{"formula": "YTi2S4I", "sg": "P4/mmm", "case": "-1% (001) biaxial strain", "xc": "r2SCAN", "theoretical bandgap [eV]": 0.00}
{"formula": "Cs2WI6", "sg": "Fm-3m", "xc": "PET-OMat-S (machine-learned potential)", "lowest Γ-point phonon frequency excluding acoustic modes (imaginary reported as negative) [1/cm]": 15.86}
{"formula": "CuFeBr2I2", "sg": "P1", "case": "+1% biaxial strain in the (001) plane", "xc": "PBEsol", "net magnetization [Bohr magnetons per atom]": 0.00}
{"formula": "AuCd5", "sg": "P21/m", "xc": "PET-OMAD-S (machine-learned potential)", "remark": "doubtful: it relaxed to a cell whose proportions differ from the given one's by over 8%", "mean atomic volume [Å3/atom]": 19.6}
{"formula": "Cs2NaZnF6", "sg": "Fm-3m", "case": "-1% (111) biaxial strain", "xc": "HSE06", "mean atomic volume [Å3/atom]": 16.8}
{"formula": "Pb3CdSeTe3", "sg": "Cm", "case": "+3% (001) biaxial strain", "xc": "PBEsol", "mean atomic volume [Å3/atom]": 31.4}
{"formula": "Cd3Mg2STe4", "sg": "Cm", "xc": "PBEsol+D3(BJ)", "remark": "doubtful: it includes the strain energy of another functional's geometry", "formation enthalpy [eV per atom]": -0.53}
{"formula": "ordered GaTe0.5Se0.5", "sg": "P-3m1", "case": "at 4 GPa", "xc": "PET-OMAD-S+D3(BJ) (machine-learned potential)", "mean atomic volume [Å3/atom]": 23.4}
{"formula": "Ti3NbAl2", "sg": "P4/mmm", "xc": "r2SCAN", "mean atomic volume [Å3/atom]": 16.6}
{"formula": "La12Sn3Al", "sg": "P4/mmm", "case": "on the lattice of La12Zn3Al", "xc": "HSE06", "mean density of states in a window of roughly ±0.4 eV centred on E_F [states/eV per atom]": 0.975}
{"formula": "C8H8ClNO6", "sg": "P-1", "case": "at 2 GPa", "xc": "HSE06+D3", "theoretical direct gap E_g,dir [eV]": 3.944}
{"formula": "Y2ZnSb4", "sg": "P-4m2", "xc": "PET-MAD-S 1.6 (machine-learned potential)", "isotropic shear modulus μ (Hill approximation) [GPa]": 31.21, "Hill-averaged Young's modulus [GPa]": 79.62, "elastic constant C11 [GPa]": 114.8, "elastic constant C12 [GPa]": 52.25, "elastic constant C13 [GPa]": 42.49, "elastic constant C33 [GPa]": 61.41}